DFT results

1. clean Si(001)-2×1, strained by +3.0% in its plane, reaction SiH2Cl2(g) → SiH2Cl* + Cl* (dissociative adsorption; the two halves go to facing atoms of two dimer rows) at whichever two nearby dimer atoms give the lowest path (bare Si and bare Si), 2.51 nm² cell: transition-state theory on rev-vdW-DF2//r2SCAN+rVV10 (remark: r2SCAN+rVV10 missed its lab check on barriers; a bare dimer is flat rather than buckled in some state; a barrierless path may exist; on this stretched face a flat dimer may be lower) log10 of the reaction rate per free site in s⁻¹ from the gas at 1 Torr and 400 °C 3.7, log10 of the reaction rate per free site in s⁻¹ from the gas at 1 Torr and 600 °C 3.3, log10 of the reaction rate per free site in s⁻¹ from the gas at 1 Torr and 800 °C 3.0, log10 of the reaction rate per free site in s⁻¹ from the gas at 1 Torr and 1000 °C 2.9
2. otherwise H-covered Si(001) with a (2×1) reconstruction, reaction Si3H8(g) → Si2H5* + SiH3* (dissociative adsorption; Si2H5 goes to the Si atom and SiH3 to the Ge atom) at neighbouring atoms of two dimers in one row (bare Si and bare Ge), cell cross-section 2.36 nm² parallel to the surface: transition-state theory on rev-vdW-DF2//r2SCAN+rVV10 (remark: r2SCAN+rVV10 missed its lab check on barriers; a lower path may exist) log10 of the reaction rate per free site in s⁻¹ from the gas at 1 Torr and 400 °C 3.4, log10 of the reaction rate per free site in s⁻¹ from the gas at 1 Torr and 600 °C 2.8, log10 of the reaction rate per free site in s⁻¹ from the gas at 1 Torr and 800 °C 2.4, log10 of the reaction rate per free site in s⁻¹ from the gas at 1 Torr and 1000 °C 2.2, log10 of the rate constant in s⁻¹ from the adsorbed state at 400 °C 9.5, log10 of the rate constant in s⁻¹ from the adsorbed state at 600 °C 10.1
3. hydroxylated (101) surface of α-cristobalite SiO2, 4.9 OH nm⁻², all single silanols, reaction O-SiPh(OMe)2* + H2O → O-Si(OH)(OMe)2* + C6H6 (co-reactant's ligand exchange; following O-H* + SiPh(OMe)3 → O-SiPh(OMe)2* + MeOH; the grafted Si is bonded to one O of the surface), cell cross-section 1.63 nm² parallel to the surface: transition-state theory on RPBE//r2SCAN+rVV10 (remark: r2SCAN+rVV10 missed its lab check on barriers) log10 of the reaction rate per free site in s⁻¹ from the gas at 1 Torr and 100 °C -24.9, log10 of the reaction rate per free site in s⁻¹ from the gas at 1 Torr and 200 °C -19.3, log10 of the reaction rate per free site in s⁻¹ from the gas at 1 Torr and 300 °C -15.7, log10 of the reaction rate per free site in s⁻¹ from the gas at 1 Torr and 400 °C -13.1
4. beta-Si3N4 (0001) surface bearing 6.0 NH2 and 6.0 NH per nm², etch step (*N)2(*NH)SiF + HCOOH(g) → (*N)2SiF(OCHO)···*NH2 (HCOOH adding across the Si-N back bond (to *NH)), simulation cell with a 1.50 nm² cross-section parallel to the surface: transition-state theory on rev-vdW-DF2//r2SCAN+rVV10 (remark: r2SCAN+rVV10 missed its lab check on barriers; a lower path may exist) log10 of the reaction rate per free site (s⁻¹) from the gas at 1 Torr and 25 °C -8.3, log10 of the reaction rate per free site (s⁻¹) from the gas at 1 Torr and 250 °C -4.7, log10 of the reaction rate per free site (s⁻¹) from the gas at 1 Torr and 600 °C -2.6, log10 of the rate constant (s⁻¹) from the adsorbed state at 25 °C -6.9, log10 of the rate constant (s⁻¹) from the adsorbed state at 250 °C 1.0, log10 of the rate constant (s⁻¹) from the adsorbed state at 600 °C 5.2